First-principles data

| crystal | symmetry | system | method | remark | result |
|---|---|---|---|---|---|
| Na2H4Te2O7 | P-1 | holes | HSE06 + spin-orbit coupling | - | Seebeck coefficient S at T = 600 K and doping concentration 1e+18 cm⁻³ 762 μV K⁻¹; Seebeck coefficient S at T = 600 K and doping concentration 1e+19 cm⁻³ 564 μV K⁻¹; Seebeck coefficient S at T = 600 K and doping concentration 1e+20 cm⁻³ 365 μV K⁻¹; Seebeck coefficient S at T = 600 K and doping concentration 1e+21 cm⁻³ 166 μV K⁻¹ |
| AgBi4F13 | I-4 | electrons | HSE06 + spin-orbit coupling | The electrons are so heavy that they may hop rather than move in bands, which the calculation assumes | Seebeck coefficient S at T = 900 K and doping concentration 1e+18 cm⁻³ -812 μV K⁻¹; Seebeck coefficient S at T = 900 K and doping concentration 1e+19 cm⁻³ -614 μV K⁻¹; Seebeck coefficient S at T = 900 K and doping concentration 1e+20 cm⁻³ -415 μV K⁻¹; Seebeck coefficient S at T = 900 K and doping concentration 1e+21 cm⁻³ -214 μV K⁻¹ |